Calculated properties

Within SOGGA, Ir4Co6NiPtAl4 (#69) (remark: doubtful: it includes the strain energy of another functional's geometry) is found to have an energy of mixing from Ir2Co3NiAl2 and Ir2Co3PtAl2 in the Pmmm structure of 5.704 meV/atom.